{"compound": "In3 N8 Sc3 Y2", "space_group": "Cmm2", "system": "C_N defect (next to 1 In, 3 Sc and 2 Y), sublattice concentration 1/16", "method": "DD-r2SCANH", "remark": "doubtful", "computed widest band gap in the vicinity of the Fermi level [eV]": 1.308}
{"compound": "S3 Sn1 Sr2", "space_group": "C2/c", "method": "HISS", "remark": "doubtful", "hole eff. mass (directional harmonic avg.) [m₀]": 0.454}
{"compound": "Al5 As6 Ga3 Sb2", "space_group": "Cm", "method": "r2SCAN meta-GGA", "electron effective mass m* [m₀]": 0.11}
{"compound": "Bi4 Se1 Y5", "space_group": "I4/m", "system": "(110)-oriented surface, 6.9 Å thick layer", "method": "r2SCAN meta-GGA", "surface energy [J m⁻²]": 0.85}
{"compound": "Cu3Au-type ZrPt3", "method": "HSE06 hybrid DFT", "computed bandgap [eV]": 0.00}
{"compound": "F4 Ge1 Mg1", "space_group": "P1", "system": "2D sheet, 1L", "method": "HSE06 hybrid DFT", "conduction band minimum below the vacuum level [eV]": 1.16}
{"compound": "Al1 Ba1 Pd1 Zn1", "space_group": "R3m", "method": "GGA-PBEsol", "remark": "without LO-TO splitting", "highest Γ-point phonon frequency [cm^-1]": 287}
{"compound": "Al7 Cr2 Ga5 Ti2", "space_group": "I-42m", "method": "MACE-MPA-0 (machine-learned potential)", "B0 [GPa]": 113}
{"compound": "Cl2 Co1 S2", "space_group": "C2/m", "system": "(001)-oriented surface, 20.9 Å thick layer", "method": "HISS", "remark": "doubtful: a missing or small moment may come from starting with too little spin, or none", "computed bandgap [eV]": 0.00}
{"compound": "Hf1 Pt1 S2 Se2", "space_group": "P-3m1", "system": "I_Se defect, sublattice concentration 1/8", "method": "rev-vdW-DF2", "energy of substitution [eV]": 0.60}
{"compound": "MgRuNiGa", "space_group": "F-43m", "system": "neutral Mg-on-Ga antisite, 32-atom cell, from the pure elements", "method": "OFR2", "remark": "doubtful: it includes the strain energy of another functional's geometry", "ΔEf [eV]": 1.06}
{"compound": "Al1 Ga2 Li3 O6", "space_group": "Cm", "method": "r2SCAN+D3(BJ)", "formation energy [eV/atom]": -2.27}